Q: What does DFT-PBEsol give for Cr2SbTe (P-6m2, no. 187) ((0001) biaxial strain, ε = +1.2%)?
A: The net spin moment is 1.52 μB/atom.

Task: estimate the GLLB-SC result for ZrSi5N8 (I-4, no. 82).
Answer: electron band mass 0.40 m_0